{"compound": "CsRbGeCl3Br", "space_group": "Amm2", "method": "evGW0@r2SCAN", "calculated band gap [eV]": 2.74}
{"compound": "ordered Hg0.5Zn0.5S", "system": "(110) film, about 8 Å thick, orientation given in the ordered crystal's axes, with tellurium in place of the outermost sulfur", "method": "LDA", "calculated band gap [eV]": 1.42}